Calculated properties

At the HSE06 level, BiIrS2 (space group R-3m) shows a calculated energy gap including spin-orbit interaction of 0.00 eV.

At the r2SCAN level, KY2Ti2O5S2 (space group P4/mmm) shows a logarithmic volume derivative of the magnetic moment of 0.16 and an inverse volume compressibility of 77.8 GPa.

At the r2SCAN level, indium niobium oxide (InNb₃O₉) (space group No. 4) shows an elastic tensor component C46 of 10.0 GPa.

According to r2SCAN, LaMgRh2 (space group P4/mmm) has a shortest La–Rh bond length of 2.90 Å and a shortest Mg–Rh bond length of 2.90 Å.

At the r2SCAN level, barium gold germanide (Ba₂Au₃Ge₅) (space group No. 72) shows a Ge 4p orbital occupancy per atom of 3.0 and a normalized first moment of the occupied Ge 4p projected density of states about EF of -3.23 eV.

At the r2SCAN+U level, lead zinc cobalt fluoride (PbZnCoF₆) (space group No. 163) shows a magnetization of 0.27 T.

According to r2SCAN, the La-Au-Ga-Al compound La₅AuGa₄Al₁₅ (space group No. 107) has an atomic volume of 20.7 Å^3/atom.

At the HSE06 level, magnesium zinc manganese oxide (Mg₆ZnMnO₈) (space group No. 123) shows a calculated band gap Eg of 3.27 eV.